Calculated properties

| compound | space group | case | method | remark | work function [eV] |
|---|---|---|---|---|---|
| Ba3Al2Si2(010) | Immm | slab thickness = 7.5 Å | r²SCAN | - | 3.21 |
| CrNb2CN2(001) | Immm | slab thickness = 9.2 Å | PBEsol | - | 3.49 |
| ZrPtSi2 | Pmc21 | (010) surface, 20.8 Å film | r²SCAN | - | 3.04 |
| Nb3VN4 | P-6m2 | (11-20) surface, 5.8 Å film | r²SCAN | - | 3.86 |
| WMo(010) | Cmmm | slab thickness = 6.7 Å | PBE | - | 4.89 |
| HfSnS2Se2 | - | Sb-for-Sn substitution (Sb_Sn) in a sheet, with 25% antimony | PW91 | - | 5.85 |
| Ta2NbGe6 | - | (001) slab, film thickness ca. 14 Å, {0001} surface in the underlying hexagonal setting, Hf substitution at the outermost Ta positions | optB86b-vdW | - | 4.06 |
| AgPd2AuSn2(10-10) | P-3m1 | slab thickness = 8.0 Å | r²SCAN | doubtful: the cells may differ in a second way, such as a distortion that only some of them made, so their differences needn't come from the stated change | 4.54 |
| cubic Mo4GaSe8(001) | - | slab thickness = 15.2 Å | r²SCAN | doubtful | 5.08 |
| BaSrSi4(100) | I-4m2 | slab thickness = 9.0 Å | PBEsol | - | 3.01 |
| SrMgScCd(110) | P4mm | slab thickness = 10.4 Å | PW91 | - | 3.21 |
| Hf2NbN3 | Cmcm | (001) surface, 4.5 Å film | LDA | - | 2.78 |